Sr3In3Sn2GeH3 (R3) by PET-OMAD-S+D3(BJ) (machine-learned potential) → compression modulus 44 GPa
ZrS2Br2 (P-1) by rVV10 → compression modulus 24 GPa
Ta4NbC4 (I4/m) by DFT-PBEsol → compression modulus 288 GPa
Li3Hg2In3Se6S2 (P1) by SevenNet-0 (machine-learned potential) → compression modulus 32 GPa
Ca2Ni2Zn (Immm) by PET-OMat-S (machine-learned potential) → compression modulus 61 GPa
Tl2Cu2HfSe4 (C2/m) by DFT-PBEsol → compression modulus 46 GPa
K4Li3AgSe4 (I-42m) by DFT-PBEsol → compression modulus 28 GPa
TiNbNi2 (Imma) by PET-OMat-S (machine-learned potential) → compression modulus 164 GPa